When an O atom (bonded to 1 In and 3 Zn; 3.54 Å from the defect) at interstitial H (charge -1; as a hydroxyl; nearest metals Zn at 2.3 Å, In at 2.4 Å, Zn at 2.4 Å, Zn at 2.5 Å and Zn at 2.8 Å) in a-InGaZnO4 is calculated with r²SCAN (remark: not checked against measurements; a learned potential made the glass; it may ionize in a larger cell; metals trap two of the electrons, and in HSE06 such forms are almost never as stable as charge +1; includes a lasting rearrangement of the glass; without the cell's charged background, about 0.2 eV higher per unit of positive charge; with the core hole its sign may differ), the initial-state O 1s binding energy relative to the average for oxygen in the defect-free film is -0.20 eV and the initial-state ΔBE(O 1s) vs. the same atom without the defect is 0.12 eV. When cyclo-C(CHCH2)CCHCHCH adsorbed on Ru(10-15) is calculated with rev-vdW-DF2, the sum of net atomic Bader charges over the adsorbate is -0.87 e, the work-function difference between the surface with and without the adsorbate, one adsorbate per 1.35 nm² is -0.53 eV and the largest harmonic frequency of the adsorbed species is 3080 cm-1. When the reaction HCl* → Cl* + H* on Ni/Si-terminated NiSi(010) (axes b < a < c) is calculated with optB88-vdW//rev-vdW-DF2 (remark: not checked against measurements), the reaction energy for separately adsorbed reactants and products is -1.58 eV. When gaseous Co(NH2)⁺ (cation of: amidocobalt) is calculated with ωB97M-V//ωB97X-D3(BJ), the 2S+1 (ground state) is 4. When fcc Cu (r2SCAN-optimized geometry) is calculated with PBEsol + Boltzmann transport with a constant mean free path (remark: the same calculation in r2SCAN missed its lab check), the initial slope dρ_H/dB of the ordinary Hall resistivity at 295 K (negative if electron-like) is -0.358 ×10⁻¹⁰ m³/C. When Ta in place of one Al atom 5.8 Å below the Al-terminated RuAl(100) surface is calculated with RPBE on rescaled rev-vdW-DF2 geometries (remark: the same calculation in rev-vdW-DF2 missed its lab check on pure metals), the substitution energy E_sub (Ta on the Al site, elemental solid reference states) is -0.49 eV. When a Si atom (in SiH2; bonded to 2 H, and to 3 W of the surface) of the adsorbed product of the step SiH4 → SiH3* + H* on clean W(110) (surface coverage 0.88 nm⁻²) is calculated with r2SCAN+rVV10 (remark: the product may have lower forms), the min. Si-H bond distance is 1.48 Å, the longest Si–H bond length is 1.70 Å, the distance from Si to the nearest surface W atom is 2.49 Å, the length of the longest bond from silicon to surface tungsten is 2.57 Å and the height above the topmost non-hydrogen atom of the adsorbate-free surface is 1.9 Å. When Nb on Hf's site next to a vacancy of O in monoclinic HfO2 [P21/c] (on the O site with 4 Hf neighbours at a mean 2.20 Å, net spin 0 μB at charge +1 and 1 μB at charge 0) is calculated with DD-r2SCAN (remark: such values missed their lab check), the vertical emission energy for radiative electron capture at charge state +1 is 1.46 eV and the vertical photoionisation energy for electron release from charge state 0 is 3.19 eV.